Calculated properties

Formula, System, Theory, Remark, Result
breaking of the Si-N bond by F⁻(aq) in silicon nitride modeled as the cluster SiF3-NHSiH3, "1 further explicit water, etchant at 1 mol/L, associative path", ωB97M-V/SMD//B3LYP-D4, "this method missed its lab check; with so few waters the separated reactants lie too high, so the etchant seems too reactive", "ΔG(separated reactants → reactant complex) at 25 °C 1.8 kJ mol⁻¹; Gibbs energy of activation Δ‡G for TS1 measured from the isolated reactants (formation of the Si-F bond, 25 °C) 6.9 kJ mol⁻¹; relative free energy ΔG of the adduct IM1 at 25 °C (separated reactants taken as zero) -76.4 kJ mol⁻¹; free energy of the second transition state (Si–O bond formation and hydrogen transfer) with respect to the isolated reactants at 25 °C -5.9 kJ mol⁻¹; ΔG(IM2) relative to isolated reactants (adduct, T = 25 °C) -87.7 kJ mol⁻¹; ΔG(TS3, Si–N cleavage) vs. separated reactants at 25 °C -70.7 kJ mol⁻¹"
"aqueous GaCl2(H2O)-AsH2 + H3PO4 reaction (Ga–As cleavage, GaAs cluster model)", "pathway with the entering group first bound to the metal, at 1 M etchant with 3 more explicit waters", ωB97M-V/SMD//B3LYP-D4, this method missed its lab check; includes the metal's uptake of water; the metal may hold too few waters, "ΔG(separated reactants → reactant complex) at 25 °C 12.5 kJ mol⁻¹; Gibbs energy of activation Δ‡G for TS1 measured from the isolated reactants (formation of the Ga-O bond, 25 °C) 37.8 kJ mol⁻¹; ΔG of the first intermediate (bond unbroken, new non-aqua ligand on the metal) vs. separated reactants at 25 °C -14.6 kJ mol⁻¹; G(TS2, 2 H transfers) − G(separated reactants) at 25 °C 43.7 kJ mol⁻¹; Gibbs free energy of the second intermediate (bond intact, new non-water ligand on the metal) relative to the separated reactants at 25 °C 7.0 kJ mol⁻¹; ΔG(TS3, Ga–As cleavage) vs. separated reactants at 25 °C 7.9 kJ mol⁻¹"
"aqueous SiH(GeH3)2-GeH3 + HF reaction (Si–Ge cleavage, SiGe cluster model)", "3 additional explicit H₂O, etchant at 1 mol L⁻¹, associative reaction path", ωB97M-V/SMD//B3LYP-D4, this method missed its lab check, "ΔG(separated reactants → reactant complex) at 25 °C 28.8 kJ mol⁻¹; relative free energy ΔG of the adduct IM1 at 25 °C (separated reactants taken as zero) 82.8 kJ mol⁻¹; relative Gibbs energy of TS2 (Si-Ge cleavage and H transfer, 25 °C, separated reactants = 0) 105.8 kJ mol⁻¹; free energy of intermediate 2, with the bond cleaved and a new group on the centre, relative to the isolated reactants at 25 °C 97.0 kJ mol⁻¹; Gibbs free energy change from the separated reactants to the product complex at 25 °C -32.8 kJ mol⁻¹"
scission of the germanium–oxygen bond in Ge(OH)3-OSi(OH)3 (a molecular model for the oxide of SiGe) by HF in water, "3 additional explicit H₂O, etchant at 1 mol L⁻¹, associative reaction path", LC-ωPBE-D3(BJ)/SMD//B3LYP-D4, this method missed its lab check, "ΔG(separated reactants → reactant complex) at 25 °C 13.0 kJ mol⁻¹; Gibbs energy of activation Δ‡G for TS1 measured from the isolated reactants (formation of the Ge-F bond, 25 °C) 33.2 kJ mol⁻¹; relative free energy ΔG of the adduct IM1 at 25 °C (separated reactants taken as zero) 16.3 kJ mol⁻¹; G_rel of the 2nd TS (H transfer, 25 °C, reference: reactants at infinite separation) 19.5 kJ mol⁻¹; ΔG(IM2) relative to isolated reactants (adduct, T = 25 °C) 19.0 kJ mol⁻¹; ΔG(TS3, Ge–O cleavage) vs. separated reactants at 25 °C 28.3 kJ mol⁻¹"
wet-chemical oxidation of SiGe by aqueous peracetic acid as modeled at the Ge-H bond of the GeH2(SiH3)-H cluster, "3 extra explicit waters, c(etchant) = 1 mol/L, oxidation in one step", LC-ωPBE-D3(BJ)/SMD//B3LYP-D4, this method missed its lab check, "ΔG(separated reactants → reactant complex) at 25 °C 22.5 kJ mol⁻¹; ΔG(separated reactants → TS, 25 °C) for concerted formation of Ge–O and H–O and cleavage of Ge–H and O–O 154.2 kJ mol⁻¹; Gibbs free energy change from the separated reactants to the product complex at 25 °C -338.6 kJ mol⁻¹"
aqueous oxidation of the Ge-Ge bond of GeH2(GeH3)-GeH3 (a cluster model of germanium) by H2O2 with HCl, "3 additional explicit water molecules, 1 M preassociated etchant, single-step oxidation", LC-ωPBE-D3(BJ)/SMD//B3LYP-D4, this method missed its lab check, "ΔG(separated reactants → reactant complex) at 25 °C 24.8 kJ mol⁻¹; Gibbs energy of the transition state relative to the separated reactants (2 Ge-O bonds form, Ge-Ge breaks, O-O breaks and H transfer, 25 °C) 182.1 kJ/mol; Gibbs free energy change from the separated reactants to the product complex at 25 °C -336.5 kJ mol⁻¹"
Si-N bond breaking by HF(aq) together with H3O⁺(aq) in a cluster model of polysilazane or H-rich silicon nitride (SiH3-NHSiH3), "3 additional explicit water molecules, 1 M preassociated etchant, associative pathway", ωB97M-V/C-PCM//B3LYP-D4, this method missed its lab check, "ΔG(separated reactants → reactant complex) at 25 °C 11.9 kJ mol⁻¹; ΔG‡(TS1) vs. separated reactants (Si–F formation + H transfer, 25 °C) 20.5 kJ mol⁻¹; ΔG(separated reactants → intermediate adduct) at 25 °C -23.5 kJ mol⁻¹; Gibbs free energy of TS2 (Si–N bond cleavage) relative to the separated reactants at 25 °C -10.9 kJ mol⁻¹; Gibbs free energy change from the separated reactants to the product complex at 25 °C -62.1 kJ mol⁻¹"
the aqueous oxidation of the Ge-H bond of GeH(GeH3)2-H (a cluster model of germanium) by HOCl, "3 further explicit waters, etchant at 1 mol/L, one-step oxidation", PBE0-D3(BJ)/SMD//B3LYP-D4, this method missed its lab check, "ΔG(separated reactants → reactant complex) at 25 °C 26.6 kJ mol⁻¹; Gibbs energy of the transition state relative to the separated reactants (Ge-O forms, H-O forms, Ge-H breaks and O-Cl breaks, 25 °C) 93.3 kJ/mol; Gibbs free energy change from the separated reactants to the product complex at 25 °C -300.6 kJ mol⁻¹"